Computed values

formula  space group  system  functional  remark  result
the reaction CCHCHCHC* → CHCHCHC* + C* on Ru/Si-terminated CsCl-type RuSi(110) precovered with 14.4 Si per nm²  -  0.97 nm² cell  optB88-vdW//rev-vdW-DF2  the same calculation in rev-vdW-DF2 missed its lab check on clean surfaces' barriers; the surface itself rearranges; the barrier may be too high, as the path starts above the reactants' lowest state; the layer rearranges into a higher form than its reference, and a lower one may exist  forward barrier E<sub>a</sub>,fwd, referenced to the adsorbed reactant 1.66 eV; activation energy of the reverse reaction from the separately adsorbed products 1.17 eV
Si0.5Ge0.5(100), with OH on each dimer's Si and H on its Ge, on alternate sides of the row  -  etch step (*Ge)(*GeH)(*Si)Si(OH) + HCl(g) → (*Ge)(*Si)SiCl(OH) + *GeH2 (HCl breaking the Si-Ge dimer bond), at the Si that starts bonded to O at 1.66, Si at 2.36, Ge at 2.40 and Ge at 2.46 Å, whose 2.46 Å bond breaks, 1.22 nm² cell  r2SCAN+rVV10  one random arrangement of the alloy  ZPE correction to E<sub>ads</sub> (before reaction) 0.06 eV; ΔE<sub>ZPE</sub> for forming the product from the separated reactants 0.07 eV
SiCl<sub>4</sub>* dissociation to SiCl<sub>3</sub>* + Cl* on the Co/Si termination of CoSi(100), Cp-precovered at 1.9 nm⁻²  -  1.56 nm² cell  harmonic transition-state theory on rev-vdW-DF2  this method missed its lab check on clean surfaces' barriers; any barrier to entering the layer is left out; DFT didn't follow the whole path; may be too fast, as any rise to the separated fragments isn't counted  log10 of the reactive sticking probability at 300 °C, assuming no blocking by the layer -0.7
GaAlSb2  P-4m2  interstitial N, an ordered alloy  r2SCAN+rVV10 with HSE06 band edges  a lower state may be missing; such peaks were too low in GaN  PL band maximum ħω_max for radiative capture of a VBM hole in charge state -1 0.41 eV
the gas-phase ion-pair formation e⁻ + ZrCl4(NCMe) → ZrCl3(NCMe)⁺ + Cl⁻ + e⁻  -  NCMe: acetonitrile  CCSD(T)//ωB97X-D3(BJ)  not checked against measurements  thermochemical reaction threshold ΔE(0 K) 7.07 eV
anatase TiO<sub>2</sub>:F (I41/amd) with F_O on 3.12% of O sites, 1.8×10²¹ cm⁻³  -  periodic array of neutral dopants, at the undoped r2SCAN lattice, no spin-orbit coupling  TASK on r2SCAN geometries  not checked against measurements  ΔE<sub>VBM</sub> (doped minus undoped, host cores aligned) -0.102 eV; spectral weight retained by the valence band edge 95 %; fraction of the valence band edge state on fluorine 0.1 %; ΔE<sub>C</sub> on doping (host-core aligned) 0.062 eV; remaining spectral weight at the bottom of the conduction band 99 %; projection of the CBM state onto F 0.0 %
ruthenium  Fm-3m, cubic  in shear on (111) along [11-2], other stresses relaxed  r2SCAN meta-GGA  -  strain energy at 1.4% shear strain 1.3 meV/atom; strain energy at 3.5% shear strain 7.8 meV/atom; strain energy at 7% shear strain 30.9 meV/atom
the reaction TiCpCl3* → TiCpCl2* + Cl* on Si-terminated C54-TiSi2(111) precovered with 17.6 Ti per nm²  -  1.36 nm² cell  optB88-vdW//rev-vdW-DF2  the same calculation in rev-vdW-DF2 missed its lab check on clean surfaces' barriers; it binds differently on the clean surface  change in apparent activation energy relative to the clean surface, both measured from the gas phase -4.32 eV
amorphous InGaZnO4 with 6.9 OH per nm²  -  band of the O-H stretch of OH bonded to two Zn (one mode per cell) at the reacting site before the step O-H* + HfCl4 → O-HfCl3* + HCl, 1.2 nm² cell  rev-vdW-DF2  not checked against measurements; one small patch, and a learned potential made the glass  out-of-plane IR intensity per cell 18 km/mol
rutile tin dioxide  -  ruthenium-on-tin substitution, charge +1, spin 3/2, about D2h symmetry, nucleus: O with 1 Ru at 1.95 Å and 2 Sn at 2.11 to 2.13 Å, 1.95 Å from the atom with the most spin, mean of 4 alike  r2SCAN on HSE06 geometries  -  oxygen-17 quadrupole coupling constant (QCC) 5.70 MHz; Voronoi atomic spin population ρ 0.140 electrons
perovskite-type SrTiO<sub>3</sub> in which barium replaces 6 of the strontium atoms and zirconium replaces 6 of the titanium atoms in 8 formula units  -  one quasi-random cell, stress-free, space group Cm, pseudocubic axes a ≤ b ≤ c  DFT-LDA  the same calculation in r2SCAN+rVV10 missed its lab check; the cell is polar, so this may be a frozen ferroelectric's response; omits the quantum motion that keeps real SrTiO3 non-polar  soft phonon frequency for polarization along a 120 1/cm; soft-mode frequency along the b axis 120 1/cm; frequency of the soft mode polarized along c 68 1/cm; fractional soft-mode contribution to ε<sub>ion</sub> along a 0.14; relative contribution of the soft mode to the lattice dielectric constant along b 0.14; fraction of the c-axis ionic permittivity due to the soft mode 0.17
MoO<sub>2</sub>Cl<sub>2</sub>(ads) → MoO<sub>2</sub>Cl(ads) + Cl(ads) on Mo(110) at an O precoverage of 10.7 nm⁻²  -  1.12 nm² cell  harmonic transition-state theory on RPBE//rev-vdW-DF2  the layer rearranges into a higher form than its reference, and a lower one may exist; an adsorbed state may be short-lived; it may split as it lands; the layer has a lower arrangement that the search missed; the saddle has no imaginary mode on a rigid slab; DFT didn't follow the whole path; may be too fast, as any rise to the separated fragments isn't counted  200 °C forward rate constant, log10(k/s⁻¹) 12.0; 300 °C forward rate constant, log10(k/s⁻¹) 12.0; 400 °C forward rate constant, log10(k/s⁻¹) 12.1